DFT results

Experimentally, Ni2Si (Pnma) has a formation enthalpy of -34.1 kcal/mol (orthorhombic, 298 K). According to BLYP, Ni2Si (Pnma) (remark: it relaxed far from the starting structure) has a formation energy of -0.4 eV atom⁻¹.